Computed values

When Ca on Hf's site next to interstitial H in monoclinic HfO2 (P21/c) (net spin 1 μB at charge 0 and 0 μB at charge -1) is calculated with DD-r2SCAN (remark: one charge is never the lowest (negative U); the host also self-traps holes; such values missed their lab check), the E_abs for hole photoemission to the valence band from q = 0 (vertical) is 2.70 eV.